At the TASK level, full-Heusler MnCo₂Al ((001) in-plane biaxial strain of +0.75%) shows a magnetic moment per atom of 1.26 Bohr magnetons per atom. When unstrained MnCo2Al (Fm-3m) is measured, the saturation moment per atom is 1 μB. According to r²SCAN, MnB4 (Immm) (-2.4% biaxial strain in the (100) plane) has an average DOS within approximately ±0.2 eV of the Fermi level of 0.097 states/eV per atom, a degree of spin polarisation around E_F of -26.41 %, a largest atomic spin magnetic moment of 0.698 μB, an elastic strain energy of 22.16 meV atom⁻¹ and a mean in-plane stress σ_∥ (positive = tensile) of -20.91 GPa. At the HSE06 level, TiTa₃Si₂C₆ (P3m1, #156) shows a calculated bandgap energy of 0.00 eV. According to SevenNet-0 (machine-learned potential), Sc₃Cu₄ (I4/mmm, #139) (remark: without LO-TO splitting) has an ω_max(Γ) of 267 cm^-1. At the GGA-PBEsol level, Sc₃AlO₆ (R3, #146) (pressure: 9 GPa) (remark: doubtful) shows a m_e* of 2.31 m_e. At the revPBE0 level, MnPdPtO₆ (P-31c, #163) shows a largest atomic spin magnetic moment of 3.080 μB. At the r2SCAN+rVV10 level, Si₅H₁₀N₂Te₂ (C2/c, #15) (pressure: 6 GPa) shows a calculated bandgap energy of 2.20 eV. According to GGA-PBEsol, NbW₄CrN₆ (P-6m2, #187) (AFM stacking of FM (0001) layers) has a cell volume per atom of 9.8 Å³ per atom. At the PET-OMat-S (machine-learned potential) level, Sc2NbSb (P4/mmm) (remark: without LO-TO splitting) shows an ω_max(Γ) of 240 cm^-1. According to MACE-MPA-0 (machine-learned potential), RuInS4 (P21/c) has an arithmetic mean of the Voigt and Reuss shear moduli of 41.62 GPa, an E_Hill of 109.5 GPa, a Poisson's ratio (Hill) of 0.315, an aggregate compressional wave velocity V_P of 5.472 km s⁻¹, a transverse sound velocity v_t of the polycrystalline aggregate of 2.843 km s⁻¹ and a Debye temperature from elastic wave velocities of 358.2 K. At the GGA-PBEsol level, LaCdSbS (R-3m, #166) (cell parameters taken from LaZnSbS) shows a hole conductivity effective mass (directional harmonic mean) of 0.404 m_e. According to GGA-PBEsol, ScMnFe₂C (P4/mmm, #123) (remark: doubtful) has a lattice parameter a of 3.826 angstrom.